Sr2RhTaO6 (space group Fm-3m, cubic) | r2SCAN meta-GGA | nearest neighbours (Ta–O) 1.96 Å | nearest neighbours (Rh–O) 2.01 Å | nearest neighbours (Sr–O) 2.81 Å
BaZnCm2O5 (space group I4/mcm) | r2SCAN meta-GGA | volume 14.4 Å³ per atom
NaBr·2H2O (space group P21/c) | r2SCAN+rVV10 | elastic constant (C44) 8.7 GPa | elastic constant (C55) 5.6 GPa | elastic constant (C66) 5.7 GPa | elastic constant (C15) 1.7 GPa | elastic constant (C25) 2.9 GPa | elastic constant (C35) -1.8 GPa
BaCaWF7 (space group P21/c, monoclinic) | r2SCAN+U | mean electron mass 0.56 electron masses
ordered Cs0.5K0.5TiBr4 (space group P-1, triclinic) | r2SCAN+U+rVV10 shifted to the HSE06 gap | refractive index at long wavelengths 1.77 | electronic permittivity 3.13 | refractive index at 589 nm 1.82 | birefringence at long wavelengths 0.005 | birefringence at 589 nm 0.016 | onset of direct absorption at 1 per μm 2.57 eV
Ca3AgZn8 (space group R3m, rhombohedral) | r2SCAN meta-GGA | plasma frequency 4.64 eV | rms Fermi velocity 6.31 ×10⁵ m/s | resistivity times mean free path 15.3 ×10⁻¹⁶ Ω m² | lowest plasma frequency 4.63 eV | highest plasma frequency 4.64 eV | resistivity times mean free path along best axis 15.2 ×10⁻¹⁶ Ω m²
Cu2InGe (space group P21/m, monoclinic) | r2SCAN meta-GGA | electrons per atom (filled shells, Cu 3d) 9.7 | band centre from the Fermi level (filled shells, Cu 3d) -3.55 eV | electrons per atom (filled shells, In 5s) 1.3 | band centre from the Fermi level (filled shells, In 5s) -5.34 eV | electrons per atom (filled shells, In 5p) 2.1 | band centre from the Fermi level (filled shells, In 5p) -3.54 eV
Mg5PdAl (space group P4/mmm, tetragonal) | r2SCAN meta-GGA | plasma frequency 6.13 eV | rms Fermi velocity 9.51 ×10⁵ m/s | resistivity times mean free path 13.0 ×10⁻¹⁶ Ω m² | lowest plasma frequency 5.74 eV | highest plasma frequency 6.32 eV | resistivity times mean free path along best axis 12.3 ×10⁻¹⁶ Ω m²
Rb3Ce2NpS6 (space group C2/m, monoclinic) | r2SCAN+rVV10 | mean Bader basin volume (Rb) 28.1 Å³ | mean Bader basin volume (Ce) 20.8 Å³ | mean Bader basin volume (Np) 21.6 Å³ | mean Bader basin volume (S) 34.0 Å³
Sr3AgAl3Ge2 (space group P-62m, hexagonal) | r2SCAN meta-GGA | electrons per atom (filled shells, Ag 4d) 9.7 | band centre from the Fermi level (filled shells, Ag 4d) -5.33 eV | electrons per atom (filled shells, Al 3p) 2.4 | band centre from the Fermi level (filled shells, Al 3p) -2.60 eV | electrons per atom (filled shells, Ge 4s) 1.5 | band centre from the Fermi level (filled shells, Ge 4s) -8.12 eV
YAg3Ga3 (space group P21/m) | r2SCAN meta-GGA | reflectance (450 nm) 64 % | reflectance (550 nm) 65 % | reflectance (633 nm) 64 % | reflectance (650 nm) 63 %
La4ScAg (space group P4/mmm, tetragonal) | r2SCAN meta-GGA | magnetisation 0.019 T | spin polarisation at Fermi level -20 %